Computed values

According to harmonic transition-state theory on rev-vdW-DF2, the dissociation of adsorbed SiH2CH3 into adsorbed SiHCH3 and H on Pt(111) (remark: this method missed its lab check on barriers; no saddle was found on the path; a reactant or product has no intact minimum; further bonds break past the saddle) has a decadic logarithm of the forward rate coefficient in s⁻¹ at 200 °C of 13.0, a decadic logarithm of the forward rate coefficient in s⁻¹ at 300 °C of 13.1 and a decadic logarithm of the forward rate coefficient in s⁻¹ at 400 °C of 13.1.
At the r2SCAN+rVV10 level, an MFM capacitor at V = 0 (film: Pca21 ZrO2 (001), both electrodes: HfN (111) with N termination) (8 cation planes thick, rock-salt HfN strained to fit the film, abrupt single-domain model, polarization counted from cubic fluorite, at the interface that the polarization points toward) (remark: not checked against measurements; an electrode reconstructed; the film reconstructed here) shows an areal number density of film O to electrode Hf contacts of 7.5 per nm², a shortest contact distance between film O and electrode Hf atoms of 2.08 Å, a mean separation of film O and electrode Hf atoms in contact across the interface of 2.28 Å, an areal number density of film Zr to electrode N contacts of 7.5 per nm², a shortest contact distance between film Zr and electrode N atoms of 2.13 Å and a mean separation of film Zr and electrode N atoms in contact across the interface of 2.18 Å.
According to optB88-vdW on rev-vdW-DF2 geometries, an ordered monolayer of the thiol C7H8S (R-SH → RS* + ½ H2, R = benzyl) on bare RuAl(110) (remark: this kind of calculation missed its lab check; r2SCAN+rVV10's magnetism here may be an artefact; at one density or more, a ring has leant over, and binds through its carbons) has an optimal packing density in terms of energy per molecule, comparing 3.19 and 3.99 of 3.19 molecules/nm².
At the HSE06 hybrid DFT level, Cr_Si in Si2N2O (space group Cmc2_1, no. 36) (spin magnetic moments of 2 and 3 μB in charge states 0 and -1, respectively) (remark: such energies were too low in their lab check) shows a vertical transition energy for radiative electron capture, initial charge state 0 of 2.15 eV, an E_abs for electron photoemission to the conduction band from q = -1 (vertical) of 4.45 eV, a vertical emission energy for radiative hole capture at charge state -1 of 2.15 eV and a vertical optical ionization energy, hole to the valence band, initial charge state 0 of 4.45 eV.
According to BEEF-vdW on rescaled rev-vdW-DF2 geometries, Nb in place of one Ru atom in the top plane of the Ru(10-11) surface (remark: the same calculation in rev-vdW-DF2 missed its lab check on pure metals) has an E_f(Nb_Ru) with respect to solid Nb and Ru of -0.82 eV and a seg. energy (ref. like site at depth 4.4 Å, negative favors this site) of -0.19 eV.
According to DD-PBE0 on HSE06 geometries, the Cl_O–F_i complex in monoclinic ZrO2 (charge -1, spin 1/2, on the O site with 3 Zr at a mean 2.09 Å, about C1 symmetry, nucleus: Zr with 7 O at 2.04 to 2.35 Å and 1 Cl at 3.26 Å, 4.01 Å from the atom with the most spin) (remark: hardly checked against measurements for such a metal; the orbital term is left out, and may be large; the isotropic part lacks core polarization) has a ⁹¹Zr anisotropic hyperfine coupling constant b (A∥ = a + 2b) of 0.90 MHz.
At the r2SCAN+rVV10 level, a 2-atom In nanocluster on the (101) face of α-cristobalite SiO2 carrying 2.4 Me3SiO groups/nm² and 2.4 OH groups/nm² (adsorbed without reacting with the surface) (remark: this method missed its lab check; may include a change of the surface itself; an atom lies within the surface; the flat form isn't level) shows an energy difference between heaped or upright and flat-lying structures (former minus latter) of 0.03 eV.
According to binary-encounter-Bethe (BEB) theory on G0W0 levels//ωB97X-D3(BJ), gaseous SiBr(OMe) (name: bromo(methoxo)silicon) (remark: not checked against measurements) has an electron ionization (EI) cross-section peak energy of 67 eV.
At the r2SCAN meta-GGA level, a single additional Pd atom in TaB2 (space group P6/mmm, no. 191) (on a B site, having kicked out the B atom) shows a Pd magnetic moment of 0 μB, a trace of the relaxation volume tensor of 24.8 Å^3 and a nearest Pd–B separation of 2.00 Å.
According to r2SCAN+rVV10 with PBEsol's Born charges and ε∞, perovskite BaTiO3 with 1 Zn for Ti and 2 Ta for Ti in 8 formula units (lowest arrangement found, stress-free, space group Cm, pseudocubic axes a ≤ b ≤ c, single domain at 0 K and fixed strain) (remark: this method missed its lab check; the cell is polar, so this may be a frozen ferroelectric's response) has an isotropic average of the static dielectric tensor of 62.4, a static dielectric tensor component εaa of 72.5, a static relative permittivity along the b axis of 57.3 and a static εr along c of 57.3.
At the PBEsol (partly with r2SCAN force constants) + T-matrix level, As_O in periclase (MgO) (zero net charge, N↑ − N↓ = 1) (remark: not checked against measurements; leaves out scattering by the defect's spin or reorientation; sensitive to a small gap between the defect's levels) shows a lowest-lying phonon scattering resonance frequency, phase-shift derived, sharp or broad of 4.2 THz.
According to r2SCAN+rVV10, an O atom (in C7H12NOZr; bonded to H and Zr; accepting an H bond from O) of the adsorbed product of the step O-Zr(C5H5)(NMe2)2* + H2O → O-Zr(C5H5)(NMe2)(OH)* + HNMe2 (earlier: ZrCp(NMe2)3 binds at O-H and loses NMe2 as HNMe2) on amorphous Ta2O5 bearing 4.7 OH groups per square nanometer (adsorption density 0.79 nm⁻²) (remark: one small patch, and a learned potential made the glass; the surface is metastable, as it has a lower form; the product may have lower forms) has an O–H bond length of 0.96 Å, an O–Zr bond length of 2.02 Å, an accepted H-bond length (H···acceptor, O donor) of 1.81 Å and a height relative to the topmost heavy atom of the surface before adsorption of 1.5 Å.
According to optB86b-vdW on r2SCAN geometries, solute Au atoms in VN (space group P-6m2, no. 187) (element-rich limits at μi = μi(pure element) or where a vacancy formation energy reaches zero, other compounds neglected) (remark: the same calculation in r2SCAN missed its lab check; this route is in doubt) has an activation energy for V-vacancy-mediated diffusion at equilibrium under V-rich conditions, referenced to the most stable site of 7.05 eV, an equilibrium Ea for N-vacancy-assisted diffusion from the ground-state site, V-rich of 5.03 eV, an equilibrium Ea for V-vacancy-assisted diffusion from the ground-state site, N-rich of 4.32 eV and an equilibrium activation energy for diffusion by the N vacancy mechanism, relative to its most stable site (N-rich limit) of 13.23 eV.
According to PBEsol on HSE06 geometries, Ge on Al's site next to interstitial O in alpha-Al2O3 (space group R-3c) (charge 0, spin 1/2, about C1 symmetry, nucleus: Al with 7 O at 1.85 to 2.15 Å, 1.87 Å from the atom with the most spin) (remark: this charge is never the stable one) has a ²⁷Al nuclear quadrupole coupling constant (NQCC) of 2.27 MHz and a Voronoi spin population of the atom of -0.004 electrons.
At the DFT (PBEsol) level, HfO2:Sc (Pca2₁, 6.25% cation-site substitution, 1.56% of O sites vacant for charge balance) ((001) film, -2% biaxial strain, Hf30Sc2O63 SQS cell, homogeneous polarization switching via Pbcm with O crossing the cation planes) (remark: the same calculation in r2SCAN+rVV10 missed its lab check; real films switch at far lower fields) shows a forward-switching intrinsic Ec, from the steepest gradient of the energy–polarization path of 21.1 MV/cm and an intrinsic coercive field from the maximum slope of the switching path, backward of 22.5 MV/cm.
According to PBEsol on HSE06 geometries, Ru_Ti in rutile (TiO2) (charge state 0, spin S = 1, roughly D2h local symmetry) has a summed spin population Σρ(O) of 0.62 electrons, a summed spin population Σρ(Ru) of 1.29 electrons and a summed spin population Σρ(Ti) of 0.09 electrons.
According to HSE06 ΔSCF on r2SCAN geometries, Re_Si in 4H-SiC (4H polytype, charge -1, on the Si site with 4 C at 1.89 to 1.90 Å, atom: C with 3 Si at 1.86 Å and 1 Re at 2.03 Å, 2.0 Å from the defect) (remark: such values missed their lab check) has a C 1s binding energy shift with respect to the corresponding site in the pristine bulk of -0.76 eV and a C 1s core-level shift with respect to the site-averaged pristine bulk value of -0.74 eV.
According to HSE06 hybrid DFT, Au_Zn in zinc-blende ZnS (each chemical potential set to the energy per atom of the pure element) (remark: not checked against measurements) has a formation energy for EF in the middle of the band gap of 2.71 eV, an energetically most favorable charge state, Fermi level halfway between VBM and CBM of -1 e, a formation energy at the VBM for charge state +1 of 3.04 eV, a formation energy at the VBM for charge state 0 of 3.33 eV and a formation energy at the VBM for charge state -1 of 4.40 eV.
At the RPBE level, one adsorbed niobium atom at a step with a triangular microfacet (B type) on the (111) surface of rhodium (remark: the adatom is metastable, as it's lower once it enters or rearranges the surface) shows a step attachment energy at the ascending step edge, relative to the terrace (negative if bound to the step) of -0.707 eV.
At the rev-vdW-DF2 level, one adsorbed Ag atom on the bare (110) surface of InAs (remark: the same calculation in r2SCAN+rVV10 missed its lab check on barriers) shows an activation energy for adatom hopping along the easiest direction of 0.145 eV and an Ea for hopping along the second-fastest diffusion direction of 0.778 eV.
At the HSE06-D3(BJ)//r2SCAN+rVV10 level, the etch step (*Si)2(*SiH)SiH → the surface without it + SiH2(g) (SiH2 leaving, with its neighbour's H) on H-terminated Si(100)-(2×1) (one H per dimer atom) (simulation box with 1.18 nm² in-plane area) (remark: r2SCAN+rVV10 missed its lab check on barriers; for the first to leave a perfect terrace; the products lie above the transition state; the saddle covers only part of the step) shows an Ea of 2.78 eV and an overall Ea (max. rise from any state to a later one, incl. desorption) of 6.88 eV.
At the r2SCAN ΔSCF level, the La_Hf–Ta_Hf complex in baddeleyite-type HfO2 (charge 0, atom: Ta with 7 O at 1.93 to 2.24 Å, part of the defect) (remark: such values missed their lab check, which had only other elements; the frozen core may make Ta's shifts 10 to 20% too large) shows a Ta 4f BE shift referenced to the tantalum-on-hafnium defect with charge +1 of -0.36 eV, an initial-state component of the Ta 4f XPS chemical shift, referenced to tantalum substituting for hafnium in the +1 charge state of -0.37 eV and a final-state relaxation contribution to the Ta 4f BE shift (reference: Ta on the Hf sublattice at charge +1) of 0.01 eV.
According to r2SCAN+rVV10, a shorted FeCAP made of (111)-oriented Pca21 HfO2 and Ru(0001) electrodes (6 cation planes thick, hcp Ru strained to fit the film, abrupt single-domain model, polarization counted from cubic fluorite, polarized from bottom to top, with one O vacancy just under cation plane 3 from the bottom (by its place in the cubic fluorite), on a site that is threefold in the bulk, one per 45 Å², neutral cell) (remark: not checked against measurements) has an uncorrected vacancy formation energy referenced to O2 at 0 K of 6.89 eV, an electrons transferred from defect to bottom-electrode atoms (Bader) of 0.14 and an excess Bader electron count due to the defect, summed over the top electrode's own atoms of 0.08.
According to ωB97M-V/SMD//B3LYP-D4, the aqueous oxidation of the Si-Si bond of SiF2-Si on an edge of a ten-atom cage cut from silicon and capped with H, as on a (100) face (a cluster model of silicon) by H2O2 with HF (3 further explicit waters, etchant at 1 mol/L, its parts already together, multistep oxidation) (remark: this method missed its lab check; the change with temperature is unreliable) has a largest free energy barrier at 80 °C measured from the reactants or any preceding minimum of 69.9 kJ/mol and a log₁₀(k_TST/s⁻¹) per bond (80 °C, [preassociated etchant] = 1 M) of 2.5.
At the r2SCAN+rVV10 level, an isolated CO molecule on unsupported graphene perforated by a one-ring, six-atom pore (remark: r2SCAN+rVV10 missed its lab check on the few such cases measured; one such state, which may not be the lowest) shows an energy change on dissociative chemisorption from the free gas of -4.29 eV.
According to PBEsol on HSE06 geometries, Ta on Hf's site next to a vacancy of O in HfZrO4 (space group Pc) (polar orthorhombic phase, Hf and Zr in alternate (001) planes, charge -2, spin 1/2, on the O site with 1 Hf and 2 Zr at a mean 2.11 Å, about C1 symmetry, nucleus: Zr with 6 O at 2.16 to 2.46 Å and 1 Ta at 2.83 Å, 2.83 Å from the atom with the most spin) (remark: hardly checked against measurements for such a metal; the isotropic part is numerically unsure by about 3 MHz; the isotropic part lacks core polarization) has a ⁹¹Zr Fermi contact term A_iso of 20.0 MHz.
According to DD-RSH-CAM, Ir_Mg in rutile MgF2 (remark: spin-orbit coupling matters here, and is left out; less sure for a partly filled d or f shell; the host's gap may be too wide) has a (2+/+) CTL above the VBM of 4.71 eV, a (2+/+) CTL below the CBM of 9.51 eV, a (+/0) CTL above the VBM of 8.79 eV, a donor ionization energy (+/0) of 5.42 eV, an acceptor ionization energy (0/-) of 10.70 eV and a (0/-) CTL below the CBM of 3.52 eV.
At the PBEsol on r2SCAN geometries level, Be_Al in NbAl3 (space group I4/mmm, no. 139) (most stable of the symmetry-inequivalent sites) (remark: not checked against measurements) shows a solution energy of Be relative to bulk Be and bulk Al of 0.72 eV.
At the r2SCAN meta-GGA level, Ru_Si in Mo3Si (space group Pm-3n, no. 223) (element-rich limits at μi = μi(pure element) or where a vacancy formation energy reaches zero, other compounds neglected) (remark: not checked against measurements) shows a solution energy of Ru under Mo-rich conditions, relative to bulk Ru of 0.53 eV and a solution energy of Ru under Si-rich conditions, relative to bulk Ru of 1.85 eV.
According to r2SCAN+rVV10, the band of the C-H stretch of CH3 bonded to N (the higher in wavenumber of 2 such; 2 modes per cell) at the reacting site before the step NMe2* + H* → HNMe2 (earlier: HNMe2 dissociates at a bond to H) on Mo(110) with no preadsorbed species (computational cell 1.1 nm² in area) (remark: such values missed their lab check in r2SCAN+rVV10) has a minimum harmonic wavenumber among the band's modes of 2977 1/cm and a max. harmonic freq. in the band of 2982 1/cm.
According to PW6B95-D3(BJ)//ωB97X-D3(BJ), the gas-phase oxidative addition Ir(EtCp)(CO) + NH3 → IrH(EtCp)(NH2)(CO) (remark: the same calculation in ωB97M-V missed its lab check on activation energies; strong spin-orbit coupling is left out) has an activation enthalpy at 298 K relative to the separated reactants on the singlet surface of -39.9 kJ/mol.
At the HSE06 on r2SCAN geometries level, an O atom (bonded to 2 In and 2 Zn; 3.55 Å from the defect) at an O vacancy (charge 0; the missing O was bonded to 3 In; nearest metals In at 1.7 Å, In at 2.1 Å, In at 3.4 Å, In at 3.6 Å and In at 3.8 Å) in amorphous indium zinc oxide with an atomic In:Zn ratio of 2:1 (remark: such values missed their lab check; a learned potential made the glass; it may ionize in a larger cell; the sign means little, as η is near 1) shows a ¹⁷O QCC (C_Q) of 3.50 MHz.